First-principles data

[HSE06 on r2SCAN+rVV10 geometries] monoclinic (P21/c) ZrO2 with Sr on 3.12% of the cation sites and compensating vacancies on 1.56% of the O sites, clamped to the polar phase's (001) plane at 0% biaxial strain, in its own lowest orientation, one quasi-random Zr31SrO63 cell (remark: not checked against measurements): offset of the highest occupied level from that of the polar Pca2_1 film, aligned at the anions = -0.06 eV, conduction band minimum relative to that of the polar Pca21 film (aligned at the anions) = 0.11 eV
[HSE06 on r2SCAN+rVV10 geometries] antipolar orthorhombic Pbca Hf0.5Zr0.5O2 with a scandium cation fraction of 6.25% and a compensating oxygen-vacancy concentration of 1.56% of O sites, film constrained in plane to the (001) net of the polar phase, biaxially strained by -2%, own lowest-energy orientation, alloy modeled by one Hf15Zr15Sc2O63 SQS (remark: not checked against measurements): offset of the highest occupied level from that of the polar Pca2_1 film, aligned at the anions = -0.17 eV, conduction band minimum relative to that of the polar Pca21 film (aligned at the anions) = -0.05 eV
[HSE06 on r2SCAN+rVV10 geometries] polar orthorhombic (Pca21) ZrO2 with Ba on 3.12% of the cation sites and compensating vacancies on 1.56% of the O sites, clamped to the polar phase's (111) plane at -1% biaxial strain, in its own lowest orientation, one quasi-random Zr31BaO63 cell (remark: not checked against measurements): offset of the highest occupied level from that of the polar Pca2_1 film, aligned at the anions = 0.00 eV, conduction band minimum relative to that of the polar Pca21 film (aligned at the anions) = 0.00 eV
[HSE06 on r2SCAN+rVV10 geometries] non-polar orthorhombic (Pbcn) Hf0.5Zr0.5O2 with Ce on 6.25% of the cation sites, clamped to the polar phase's (001) plane at -1% biaxial strain, in its own lowest orientation, one quasi-random Hf15Zr15Ce2O64 cell (remark: not checked against measurements): offset of the highest occupied level from that of the polar Pca2_1 film, aligned at the anions = -0.31 eV, conduction band minimum relative to that of the polar Pca21 film (aligned at the anions) = -0.22 eV
[HSE06 on r2SCAN+rVV10 geometries] calcium-doped HfO2, monoclinic P21/c polymorph, 3.12% cation-site substitution, 1.56% of O sites vacant as compensation, film constrained in plane to the (001) net of the polar phase, biaxially strained by -1%, own lowest-energy orientation, alloy modeled by one Hf31CaO63 SQS (remark: not checked against measurements): offset of the highest occupied level from that of the polar Pca2_1 film, aligned at the anions = -0.06 eV, conduction band minimum relative to that of the polar Pca21 film (aligned at the anions) = 0.15 eV
[HSE06 on r2SCAN+rVV10 geometries] polar orthorhombic (Pca21) HfO2 with Ce on 6.25% of the cation sites, film constrained in plane to the (001) net of the polar phase, biaxially strained by 0%, own lowest-energy orientation, alloy modeled by one Hf30Ce2O64 SQS (remark: not checked against measurements): offset of the highest occupied level from that of the polar Pca2_1 film, aligned at the anions = 0.00 eV, conduction band minimum relative to that of the polar Pca21 film (aligned at the anions) = 0.00 eV
[HSE06 on r2SCAN+rVV10 geometries] tetragonal P42/nmc ZrO2 with Ge substituting 6.25% of the cations, film constrained in plane to the (001) net of the polar phase, biaxially strained by -1%, own lowest-energy orientation, alloy modeled by one Zr30Ge2O64 SQS (remark: not checked against measurements): offset of the highest occupied level from that of the polar Pca2_1 film, aligned at the anions = -0.15 eV, conduction band minimum relative to that of the polar Pca21 film (aligned at the anions) = 0.33 eV